First-principles data

* amorphous phase of In-Ga-Zn-O with 1:2:1 cation stoichiometry, Ga atom (bonded to 4 O at 1.82 to 1.87 Å) (the lower in coupling of 2 such), pristine, quenched model 3: LAK on r²SCAN geometries (remark: such values missed their lab check; a learned potential made the glass) nuclear quadrupole coupling constant C_Q of ⁷¹Ga -10.4 MHz